DFT results

1. Li₂HgBr₄ [I4̄]: r2SCAN+rVV10 √⟨u²⟩ per Cartesian component for Li at 298 K 0.205 Å, √⟨u²⟩ per Cartesian component for Hg at 298 K 0.209 Å, √⟨u²⟩ per Cartesian component for Br at 298 K 0.188 Å
2. ordered Sr₀.₂₅Ca₀.₇₅Se [Cmmm]: r2SCAN+rVV10 √⟨u²⟩ per Cartesian component for Sr at 298 K 0.090 Å, √⟨u²⟩ per Cartesian component for Ca at 298 K 0.096 Å, √⟨u²⟩ per Cartesian component for Se at 298 K 0.091 Å
3. SrAl₂TeO₆ [C2/c]: DFT-r2SCAN √⟨u²⟩ per Cartesian component for Sr at 298 K 0.084 Å, √⟨u²⟩ per Cartesian component for Al at 298 K 0.073 Å, √⟨u²⟩ per Cartesian component for Te at 298 K 0.075 Å, √⟨u²⟩ per Cartesian component for O at 298 K 0.094 Å
4. MgCoO₂ [P2₁/m]: r2SCAN+U √⟨u²⟩ per Cartesian component for Mg at 298 K 0.066 Å, √⟨u²⟩ per Cartesian component for Co at 298 K 0.063 Å, √⟨u²⟩ per Cartesian component for O at 298 K 0.068 Å
5. monoclinic wolframite ScNbO₄: DFT-r2SCAN √⟨u²⟩ per Cartesian component for Sc at 298 K 0.071 Å, √⟨u²⟩ per Cartesian component for Nb at 298 K 0.062 Å, √⟨u²⟩ per Cartesian component for O at 298 K 0.078 Å
6. Sr₃(BO₃)₂ [R3̄c]: DFT-r2SCAN √⟨u²⟩ per Cartesian component for Sr at 298 K 0.094 Å, √⟨u²⟩ per Cartesian component for B at 298 K 0.091 Å, √⟨u²⟩ per Cartesian component for O at 298 K 0.108 Å
7. Sr₆CdSn(BO₃)₆ [R3̄]: DFT-r2SCAN √⟨u²⟩ per Cartesian component for Sr at 298 K 0.089 Å, √⟨u²⟩ per Cartesian component for Cd at 298 K 0.084 Å, √⟨u²⟩ per Cartesian component for Sn at 298 K 0.065 Å, √⟨u²⟩ per Cartesian component for B at 298 K 0.080 Å, √⟨u²⟩ per Cartesian component for O at 298 K 0.094 Å
8. Rb₃PbCl₅ [Pnma]: r2SCAN+rVV10 √⟨u²⟩ per Cartesian component for Rb at 298 K 0.161 Å, √⟨u²⟩ per Cartesian component for Pb at 298 K 0.138 Å, √⟨u²⟩ per Cartesian component for Cl at 298 K 0.164 Å
9. CuAuIn₂Te₄ [I4̄]: r2SCAN+rVV10 √⟨u²⟩ per Cartesian component for Cu at 298 K 0.146 Å, √⟨u²⟩ per Cartesian component for Au at 298 K 0.188 Å, √⟨u²⟩ per Cartesian component for In at 298 K 0.128 Å, √⟨u²⟩ per Cartesian component for Te at 298 K 0.122 Å
10. Ba₂MnS₃ [Pnma]: r2SCAN+rVV10 √⟨u²⟩ per Cartesian component for Ba at 298 K 0.098 Å, √⟨u²⟩ per Cartesian component for Mn at 298 K 0.098 Å, √⟨u²⟩ per Cartesian component for S at 298 K 0.100 Å
11. CaNb4O11 [P6322]: DFT-r2SCAN √⟨u²⟩ per Cartesian component for Ca at 298 K 0.095 Å, √⟨u²⟩ per Cartesian component for Nb at 298 K 0.075 Å, √⟨u²⟩ per Cartesian component for O at 298 K 0.090 Å
12. Ba₂RuO₂Se₂ [C2/m]: DFT-r2SCAN √⟨u²⟩ per Cartesian component for Ba at 298 K 0.094 Å, √⟨u²⟩ per Cartesian component for Ru at 298 K 0.077 Å, √⟨u²⟩ per Cartesian component for O at 298 K 0.095 Å, √⟨u²⟩ per Cartesian component for Se at 298 K 0.090 Å
13. Mg₃Si₉B₃₆C [R3m]: DFT-r2SCAN √⟨u²⟩ per Cartesian component for Mg at 298 K 0.165 Å, √⟨u²⟩ per Cartesian component for Si at 298 K 0.060 Å, √⟨u²⟩ per Cartesian component for B at 298 K 0.060 Å, √⟨u²⟩ per Cartesian component for C at 298 K 0.054 Å
14. ordered Hf₀.₂₅Ti₀.₇₅O₂ [P1̄]: DFT-r2SCAN √⟨u²⟩ per Cartesian component for Hf at 298 K 0.056 Å, √⟨u²⟩ per Cartesian component for Ti at 298 K 0.065 Å, √⟨u²⟩ per Cartesian component for O at 298 K 0.076 Å
15. Nd2MoO4(SeO3)2 [P-1]: DFT-r2SCAN √⟨u²⟩ per Cartesian component for Nd at 298 K 0.075 Å, √⟨u²⟩ per Cartesian component for Mo at 298 K 0.082 Å, √⟨u²⟩ per Cartesian component for Se at 298 K 0.078 Å, √⟨u²⟩ per Cartesian component for O at 298 K 0.105 Å
16. Sc₃GeS₂ [Immm]: DFT-r2SCAN √⟨u²⟩ per Cartesian component for Sc at 298 K 0.080 Å, √⟨u²⟩ per Cartesian component for Ge at 298 K 0.070 Å, √⟨u²⟩ per Cartesian component for S at 298 K 0.074 Å